Calculated properties

Crystal; System; Functional; Remark; Result
β-Si3N4(10-10) with a mixed termination of 4.5 NH2 nm⁻² and 4.5 NH nm⁻²; "etch step (*N)2SiF2 + H2O(g) → (*N)SiF2(OH) + *NH (H2O breaking the Si-N back bond; once the site has reacted with 1 HF), 1.32 nm² slab model"; HSE06-D3(BJ)//r²SCAN+rVV10 with a CCSD(T) cluster correction; "r2SCAN+rVV10 missed its lab check on barriers; a lower path may exist"; "E(TS) − E(adsorbed reactants) 2.20 eV; TS energy relative to isolated reactants 1.55 eV; ΔE‡_rev 1.89 eV"
Si(111), with one Cl on each top Si atom; "etch step (*Si)2SiCl2 → the surface without it + SiCl2(g) (SiCl2 leaving; once the site has reacted with 1 Cl2), 1.15 nm² cell"; rev-vdW-DF2//r²SCAN+rVV10; "r2SCAN+rVV10 missed its lab check on barriers; a structure isn't fully relaxed; an adsorbed atom starts beneath the surface; includes the strain of a crowded layer; its electronic state is in doubt"; barrier height 0.78 eV
α-cristobalite SiO2(101) surface with a coverage of 4.9 F/nm²; "etch step (*O)SiF3 + ClF3(g) → *OClF2 + SiF4(g) (ClF3 breaking the last Si-O back bond; once the site has reacted with 2 HF), 1.63 nm² slab model"; HSE06-D3(BJ)//r²SCAN+rVV10 with a CCSD(T) cluster correction; "r2SCAN+rVV10 missed its lab check on barriers; a higher saddle may lie on the way; a lower path may exist; other bonds change too; the saddle may be that of another motion"; "E(TS) − E(adsorbed reactants) 1.21 eV; TS energy relative to isolated reactants 0.82 eV; energy barrier for the back reaction from the adsorbed product complex 1.19 eV; effective barrier (largest energy rise from an earlier to a later state along the pathway, including desorption) 1.21 eV"
Ge(110), with one H on each top Ge atom; etch step (*Ge)(*GeH)2GeH + HCl(g) → (*GeH)2GeHCl + *GeH (HCl breaking the Ge-Ge back bond), 1.36 nm² cell; rev-vdW-DF2//r²SCAN+rVV10; r2SCAN+rVV10 missed its lab check on barriers; "E(TS) − E(adsorbed reactants) 1.79 eV; TS energy relative to isolated reactants 1.64 eV; ΔE‡_rev 1.74 eV; overall energy barrier (largest rise from any state to a later one) 1.79 eV"